{"formula": "Cs3Bi2Br9", "sg": "P-3m1", "case": "Cl substituting for Br (next to 1 Bi), 1 in 18", "xc": "DFT (PBEsol)", "remark": "doubtful: the cells may differ in a second way, such as a distortion that only some of them made, so their differences needn't come from the stated change", "calculated widest gap near the Fermi level [eV]": 2.455, "calculated gap between filled and empty levels [eV]": 2.455, "experiment": "Cs3Bi2Br9 (P-3m1): band gap = 2.54 eV (undoped)"}
{"formula": "BeNi2Si", "sg": "P4/mmm", "case": "neutral V_Si, 32 atoms/cell", "xc": "HSE06 hybrid DFT", "density of states within about 0.4 eV of the Fermi level [states/eV per atom]": 0.347}
{"formula": "IrIn2", "sg": "Fm-3m", "xc": "DFT (PBEsol)", "Poisson's ratio (Hill average)": 0.368, "longitudinal speed of sound in a polycrystal [km/s]": 3.883, "transverse speed of sound in a polycrystal [km/s]": 1.773, "elastic Debye temperature [K]": 215.4}
{"formula": "Ni4Cu5", "sg": "I4/mmm", "case": "(110)-oriented surface, 10.5 Å thin film", "xc": "r2SCAN+rVV10", "remark": "doubtful: it includes the strain energy of another functional's geometry", "surface energy [J/m²]": 2.7}
{"formula": "Y4Ni8AlGaGe6", "sg": "I-42m", "xc": "HSE06 hybrid DFT", "density of states within about 0.4 eV of the Fermi level [states/eV per atom]": 0.427, "energy of mixing from Y2Ni4GaGe3 and Y2Ni4AlGe3 in the P-4m2 structure [meV/atom]": -0.450}
{"formula": "La2NiZnO6", "sg": "C2/m", "case": "neutral V_La, 40-atom supercell, referenced to the pure elements", "xc": "r2SCAN+rVV10", "remark": "doubtful: it includes the strain energy of another functional's geometry", "formation energy [eV]": 13.9}
{"formula": "Mg2ZnWO6", "sg": "R3", "case": "Ag_Mg (site 2 of 2), on 1 of 8 sublattice sites", "xc": "r2SCAN meta-GGA", "lattice constant a [Å]": 5.199, "lattice constant c [Å]": 13.95, "mean distance from the doped site to its 6 nearest neighbours [Å]": 2.235, "change in volume per atom [%]": 2.329}
{"formula": "Nb5In", "sg": "P4/mmm", "case": "(110)-oriented surface, 9.6 Å thin film", "xc": "HSE06 hybrid DFT", "calculated band gap [eV]": 0.0}
{"formula": "TaTi2Nb3Pt2", "sg": "C2", "xc": "vdW-DF-C09", "remark": "doubtful: it includes the strain energy of another functional's geometry", "formation energy [eV per atom]": -0.5}
{"formula": "zinc-blende GaN", "sg": "F-43m", "case": "Zr_Ga, on 1 of 16 sublattice sites", "xc": "AM05", "remark": "doubtful", "substitution energy [eV]": 0.2}
{"formula": "ordered Na0.25Li0.75S", "sg": "C222", "xc": "optB88-vdW", "remark": "doubtful", "hole mass (harmonic mean over directions) [m_e]": 0.826}
{"formula": "Be4SeTe3", "sg": "P-4m2", "case": "S substituting for Te (site 1 of 2), 1 in 24", "xc": "MACE-MPA-0 (machine-learned potential)", "substitution energy [eV]": -0.9}